Computed values

clean strained Si(001)-(2×1), ε_∥ = +3.0%, reaction Si2H6(g) → SiH3* + SiH3* (dissociative adsorption; the two halves go to facing atoms of two dimer rows) at whichever two nearby dimer atoms give the lowest path (bare Si and bare Si), 2.51 nm² surface cell / RPBE//r²SCAN+rVV10 (remark: not checked against measurements; a bare dimer is flat rather than buckled in some state; on this stretched face a flat dimer may be lower) / E_ads before reaction (negative = bound) 0.13 eV / energy change on going from the separated reactants to the product -1.57 eV / reaction energy relative to the separated reactants, product at the best site found -1.83 eV
a-SiO₂ (4.1 OH/nm²), etch step (*O)2SiF2 + CF4(g) → (*O)SiF3 + *OCF3 (CF4 breaking the Si-O back bond; once the site has reacted with 1 HF), site: Si, initial bonds: F 1.57 Å, F 1.58 Å, O 1.60 Å, O 1.61 Å, bond broken: 1.61 Å, cell area: 1.45 nm² / HSE06-D3(BJ)//r²SCAN+rVV10 with a CCSD(T) cluster correction (remark: not checked against measurements; one patch of a glass that a learned potential made; one site of one small amorphous model; the surface is metastable, as it has a lower form) / adsorption energy E_ads before reaction (negative = exothermic) -0.21 eV / E_rxn (product minus isolated reactants) -0.32 eV